Calculated properties

CsAs4F13 in I-4, sulfur substitutional on fluorine (SF) (site 2 of 4), sublattice concentration 1/26
functional: r2SCAN
total spin moment m_s of the cell: 1 μB
largest on-site spin moment: 0.311 μB